Calculated properties

YInAlN3 (space group Imm2)
functional: PET-OMat-S (machine-learned potential)
cell volume per atom: 12.2 Å^3/atom

Ba4Ti3O10 (space group Cmce), uniaxial [010] strain of +2.4%, laterally clamped
functional: rigid-ion Morse (force field)
remark: doubtful
E_strained − E_unstrained: 6.112 meV per atom
uniaxial stress (tension positive): 5.666 GPa

Co2NiCu (space group I4/mmm)
functional: PET-OMat-S (machine-learned potential)
min. optical phonon freq. at Γ (imag. as negative): 180.3 1/cm

CdHgTe2 (space group P-4m2), (100) biaxial strain, ε = +2%
functional: DFT-PBEsol
cell volume per atom: 35.2 Å^3/atom